First-principles data

lanthanum trifluoride in P6_3/mmc, hexagonal by r²SCAN → net magnetic moment 0.00 μB per atom
ZnGaON in P3m1, trigonal by r²SCAN → net magnetic moment 0.00 μB per atom
lead monoxide in Pbcm, orthorhombic by HSE → net magnetic moment 0.00 μB per atom
CsGaPb2 in P4/mmm, tetragonal by r2SCAN+rVV10 → net magnetic moment 0.00 μB per atom
Pb2OF2 in Cmme, orthorhombic by r²SCAN → net magnetic moment 0.00 μB per atom
TiMoBeGe in P21/m by r²SCAN → net magnetic moment 0.00 μB per atom
P4O6S4 in I-4c2, tetragonal by r2SCAN+rVV10 → net magnetic moment 0.00 μB per atom
PaSbO4 in Cm, monoclinic by r²SCAN → net magnetic moment 0.00 μB per atom
alpha-magnesium sulphate by r²SCAN → net magnetic moment 0.00 μB per atom
CuScTe2 in P2/m, monoclinic by HSE06+D3 → net magnetic moment 0.00 μB per atom
Ba4ZrO6 in R-3c, rhombohedral by r²SCAN → net magnetic moment 0.00 μB per atom
LN-type zinc metatitanate by r2SCAN+rVV10 → net magnetic moment 0.00 μB per atom
Ba2GaSiC6 in P-6m2, hexagonal by GGA-PBEsol → net magnetic moment 0.00 μB per atom
Zr8Ti2Sb7 in Pnnm, orthorhombic by r²SCAN → net magnetic moment 0.00 μB per atom
Rb2TeSeS in Cm by r2SCAN+rVV10 → net magnetic moment 0.00 μB per atom
Cs2CaSiTe4 in I-42m, tetragonal by r2SCAN+rVV10 → net magnetic moment 0.00 μB per atom
LiIr2Be in Fm-3m, cubic by GGA-PBE → net magnetic moment 0.00 μB per atom
LiMnAs in P4/nmm, tetragonal by r2SCAN+rVV10 → net magnetic moment 0.00 μB per atom
PdAsS in Pmn2_1, orthorhombic by r²SCAN → net magnetic moment 0.00 μB per atom
Cu3TaTeSe3 in R3m, rhombohedral by r²SCAN → net magnetic moment 0.00 μB per atom
Cu3TeS2 in P3m1, trigonal by r²SCAN → net magnetic moment 0.00 μB per atom
YSeCl in Pmmn, orthorhombic by vdW-DF-cx → net magnetic moment 0.00 μB per atom
NaPb4S5 in I4/m, tetragonal by GGA-PBEsol → net magnetic moment 0.00 μB per atom
RaPb2Cl6 in P321, trigonal by vdW-DF-cx → net magnetic moment 0.00 μB per atom